* full-Heusler Co2FeAl, double counting: fixed, bands: r2scan, kelvin: 600: r2SCAN+DMFT at 600 K with a fixed double counting, paramagnetic band gap of the paramagnetic state from DMFT 0.0 eV, maximum persistent local magnetic moment along one axis in the paramagnetic state (DMFT) 2.54 Bohr magnetons, largest equal-time local moment ⟨m_z²⟩^(1/2) from dynamical mean-field theory (DMFT) 2.77 Bohr magnetons
* WAsO4 (Pna21): r2SCAN+rVV10 (remark: the magnetic order is undecided) highest magnetic moment on any atom 0.39 Bohr magnetons, magnetization 0.14 T, abs((N_↑ − N_↓)/(N_↑ + N_↓)) at E_F 75 %, FM stabilisation energy against the most favourable competing order 1 meV per magnetic atom
* ScOs2As (Fm-3m): r2SCAN+rVV10 shear modulus 71 GPa, Young's modulus 193 GPa
* Sc4PtSi4 (C2/m), (20-1) slab: r2SCAN workfunction 3.00 eV
* Ta2IrSi (P42/n), (120) slab: r2SCAN workfunction 4.54 eV
* Cr3Si4O12 (P21): r2SCAN+U+rVV10 bulk modulus B_0 140 GPa
* Rb4KBaMg8Ga8(NO)F48·2H2O (P1), (-111) slab: r2SCAN (remark: may be polar) surface energy per unit area 0.70 J m⁻²
* Hf2Ni5N (Pm): r2SCAN D_calc 11.45 g/cm³, ΔE vs. competing phases 89 meV per atom, cohesive energy (E_coh) 5.75 eV/atom, D(E_F) 0.55 per eV per atom
* SrCoMoN3 (P21/c): r2SCAN calculated energy gap 0.29 eV
* TlAgF4 (I41/a): HSE06 calculated smallest valence-to-conduction band separation at the same k-point 0.79 eV, calculated E_g (with SOC) 0.71 eV
* TiV2C3 (C2/m): r2SCAN volume per atom 9.3 Å³/atom
* Cu3Os4O12 (C2/m): r2SCAN+U (remark: the magnetic order is undecided) highest magnetic moment on any atom 1.11 Bohr magnetons, magnetization 0.00 T